ThMn2Ge2 (I4/mmm, tetragonal) by r2SCAN => average atomic basin volume of thorium from Bader analysis 23.4 Å³, average atomic basin volume of manganese from Bader analysis 13.9 Å³, average atomic basin volume of germanium from Bader analysis 21.5 Å³
C28H40NiO2P2 (P-1, triclinic) by r2SCAN+rVV10 => 3p-projected electron count per P site in the occupied bands 2.7, band center ε_3p − E_VBM of occupied P states -4.15 eV, 2p-projected electron count per O site in the occupied bands 4.7, band center ε_2p − E_VBM of occupied O states -4.50 eV
PrGdV2O8 (I-4m2) by r2SCAN (remark: 4f levels left out) => energy above the ground-state hull 6 meV atom⁻¹, ρ_calc 5.11 g/cm³, total magnetic moment without the Pr 4f contribution 7 μB per formula unit
LaY2Pd2 (P4/mbm) by r2SCAN => average volume per atom 25 A^3/atom